Calculated properties

r2SCAN with HSE06 band edges run on cubic Sc2O3, interstitial ruthenium atom, defect formation energy minimized over growth conditions (remark: further charges may be stable) finished: formation energy with the Fermi level at midgap = 3.68 eV
r2SCAN+rVV10 with HSE06 band edges run on alpha-V2O5, interstitial hydrogen atom, defect formation energy minimized over growth conditions finished: E_f(q = +1, EF = E_VBM) = -2.25 eV, E_f(q = 0, EF = E_VBM) = 0.19 eV
HSE06 run on Ba3GeO5(100) surface (space group I4/mcm, No. 140), Ba-terminated, with 2 O beneath, from the bulk band edges finished: E_vac − E_CBM = -1.9 eV
r2SCAN with HSE06 band edges run on Ag5(PO4)Se (space group P4/nmm, No. 129), oxygen-on-selenium antisite, defect formation energy minimized over growth conditions finished: formation energy with the Fermi level at midgap = 1.68 eV
r2SCAN+rVV10 with HSE06 band edges run on 2H-WSe2, interstitial cobalt atom finished: (+/0) charge transition level above the VBM = 0.77 eV, donor ionization energy (+/0) = 0.73 eV, acceptor ionization energy (0/-) = 0.94 eV, (0/-) charge transition level below the CBM = 0.56 eV
HSE06 run on ordered In0.25Ga0.75N(010) surface (space group Cm, No. 8), InGa3N4-terminated, with InGa3N4 beneath, from the bulk band edges finished: E_vac − E_CBM = 3.8 eV
r2SCAN run on Yb2Cr2C3(100) surface (space group C2/m, No. 12), terminated by a half-occupied layer of C, with Yb beneath finished: surface energy σ = 2.0 J m⁻²
HSE06 run on monoclinic ZrO2 (space group P21/c, No. 14), gallium replacing zirconium adjacent to nitrogen replacing oxygen (remark: Ga_Zr–N_O(+6) may not be converged) finished: (6+/4+) charge transition level above the VBM = 0.41 eV, (6+/4+) charge transition level below the CBM = 4.80 eV
HSE06 run on C12H22CaO14(101) surface (space group C2, No. 5), terminated by H (out of HO2), with O, H, 2 H, 2 O (out of HO2) and H beneath, from the bulk band edges finished: E_vac − E_CBM = 1.1 eV
r2SCAN run on In6S7 (space group P21/m) finished: formation enthalpy = -0.7 eV/atom
r2SCAN+rVV10 with HSE06 band edges run on Ag2GeTe2S (space group Cmc21), F on Te's site finished: (+/-) charge transition level above the VBM = 0.29 eV, (+/-) charge transition level below the CBM = 0.39 eV
r2SCAN run on PuRh2Si2 (space group I4/mmm), (103) surface, ending in Rh over Si finished: perpendicular relaxation of the outermost rhodium atoms away from the slab's central plane = -0.25 Å
r2SCAN run on pyrite-type PtSb2, neutral antimony vacancy, Sb-rich limit finished: defect formation energy without geometry optimisation = 3.39 eV, change in total magnetic moment = 0.0 μ_B
r2SCAN run on TaNb4C4 (space group I4/m), (101) surface, ending in Nb over C and Nb finished: surface energy σ = 2.8 J m⁻²
r2SCAN run on NdPt2 (space group Fd-3m), (111) surface, ending in Nd over 3 Pt finished: work function φ = 2.4 eV
r2SCAN run on Ba3FeN3(10-10) surface (space group P63/m, No. 176), Ba-terminated, with N beneath, from the bulk band edges finished: valence band maximum below the vacuum level = 2.0 eV